BiCdClS2 (Pnma) was studied in HSE06, where its calculated E_g (direct) equals 2.79 eV.
NiFe2WN4 (I-42m) was studied in r²SCAN, where its magnetic polarization (J = μ_0M) from r2SCAN equals 0.00 T.
Within r2SCAN+U, SrMnTc2O6 (Pmc21) is found to have a ΔE_f of -2.14 eV per atom.
Within r²SCAN, MnNi4P (Pmn21) is found to have a net spin moment of 0.85 μB per atom.